Crystal  Space group  Case  Functional  Remark  Result
HfZrO4  P-1  Cu on Hf's site, an ordered alloy  r2SCAN  -  shortest Cu–O bond length, q = +3 1.82 Å; displacement of Cu from the lattice site in charge state +3 0.64 Å; shortest Cu–O bond length, q = +1 1.82 Å; displacement of Cu from the lattice site in charge state +1 0.76 Å; shortest Cu–O bond length, q = -3 1.92 Å; displacement of Cu from the lattice site in charge state -3 0.91 Å
Pb2ZrTiO6  R3m  Cu on Pb's site, on the 3a site with 9 O neighbours at a mean 2.77 Å  HSE06  this charge state isn't settled  shortest Cu–O bond length, q = -3 2.15 Å; displacement of Cu from the lattice site in charge state -3 1.24 Å
alpha-Al2O3  R-3c  Cu on Al's site  DD-RSH-CAM  -  shortest Cu–O bond length, q = +2 1.89 Å; displacement of Cu from the lattice site in charge state +2 0.15 Å; shortest Cu–O bond length, q = +1 1.91 Å; displacement of Cu from the lattice site in charge state +1 0.12 Å; shortest Cu–O bond length, q = 0 1.91 Å; displacement of Cu from the lattice site in charge state 0 0.03 Å
tetragonal PbTiO3  No. 99  substitutional copper on the titanium site  DD-RSH-CAM  this charge state isn't settled  shortest Cu–O bond length, q = +1 2.01 Å; displacement of Cu from the lattice site in charge state +1 0.22 Å; shortest Cu–O bond length, q = -1 2.03 Å; displacement of Cu from the lattice site in charge state -1 0.11 Å; shortest Cu–O bond length, q = -2 2.04 Å; displacement of Cu from the lattice site in charge state -2 0.01 Å